DFT results

Formula	Space group	measured	Functional	r²SCAN bandgap including SOC [eV]
CdAsO<sub>2</sub>F	No. 11	-	r²SCAN + spin-orbit coupling	2.66
Mg<sub>2</sub>ZnN<sub>2</sub>	No. 12	-	r²SCAN + spin-orbit coupling	1.06
ZnIn<sub>2</sub>Te<sub>2</sub>S<sub>2</sub>	No. 1	-	r²SCAN + spin-orbit coupling	1.33
TaSb3O8	P1	-	r²SCAN + spin-orbit coupling	2.59
BN	No. 194	band gap 6.0 eV (hexagonal (α-BN), approximate)	r²SCAN + spin-orbit coupling	4.02
CdAl<sub>2</sub>Br<sub>8</sub>	No. 12	-	r²SCAN + spin-orbit coupling	3.64
Cs<sub>2</sub>NaRh<sub>3</sub>F<sub>12</sub>	No. 166	-	r²SCAN + spin-orbit coupling	1.41
MgSeO<sub>4</sub>	No. 64	-	r²SCAN + spin-orbit coupling	3.96